## CdN3O6Tl (R3, rhombohedral)
r²SCAN results
main Raman peak position: 116 cm^-1
percentage of the total Raman spectral area in the strongest line: 22
scattering efficiency per unit path length and solid angle of the strongest Raman peak: 360 ×10⁻⁹ per cm per sr
Raman efficiency summed over all modes: 1600 ×10⁻⁹ per cm per sr
⟨ε_∞⟩: 3.29